Simulation summary

compound & case & method & remark & result \\
\hline
clean (10$\bar{1}$0) surface of wurtzite ZnO & Si atom (in Cl3Si; bonded to 3 Cl, and to Zn of the surface) of the adsorbed product of the step Si2Cl6 → SiCl3* + SiCl3* (SiCl3 = trichlorosilyl), coverage 0.75 per nm² & PBEsol ΔSCF on r²SCAN+rVV10 geometries & not checked against measurements; the product may have lower forms & ΔBE(Si 2p3/2) vs. Si bonded to 3 Cl and Si in Si$_{2}$Cl$_{6}$(g) -1.78 eV \\
hydroxylated monoclinic HfO$_{2}$($\bar{1}$11) surface (2.3 terminal OH/nm², 2.3 bridging OH/nm²) & Si atom (bonded to 2 H and 2 N, and to O of the surface) of intact adsorbed SiH2(NMe2)2, coverage 0.76 per nm² & PBEsol ΔSCF on r²SCAN+rVV10 geometries & not checked against measurements; a bond of the surface opens & core-level Si 2p3/2 binding-energy shift (relative to Si bonded to 2 H and 2 N in gaseous SiH2(NMe2)2) -0.27 eV \\
silicon (100) surface (2×1) whose dimers each carry one hydrogen atom and one NH$_{2}$ group, with all the groups on the same side of the row & Si atom (bonded to 4 Cl, and to N of the surface) of intact adsorbed SiCl4, coverage 0.85 per nm² & HSE06 ΔSCF on r²SCAN+rVV10 geometries & not checked against measurements; less sure, as electrons probably drifted into a level that the hole pulls down & Si 2p3/2 CLS relative to Si coordinated to 4 Cl in an isolated SiCl$_{4}$ molecule -2.61 eV \\
bare Al(111) & Si atom (bonded to 3 Cl and Si) of intact adsorbed Si2Cl6, coverage 0.91 per nm² & r²SCAN ΔSCF on r²SCAN+rVV10 geometries & not checked against measurements; partly dissociated, with a bond stretched by over 18%; at best metastable, as a reacted form is lower & Si 2p3/2 binding energy shift with respect to Si bound to 3 Cl and another Si in gaseous Si$_{2}$Cl$_{6}$ (adsorbate-free surface's work function added) -2.69 eV; Si 2p3/2 XPS shift, initial-state part (ref. Si bonded to 3 Cl and 1 Si in Si$_{2}$Cl$_{6}$ gas, Φ of adsorbate-free surface added) -0.73 eV; final-state part of ΔBE(Si 2p3/2) vs. Si bonded to 3 Cl and Si in Si$_{2}$Cl$_{6}$(g) (work function Φ of the adsorbate-free surface added) -1.96 eV \\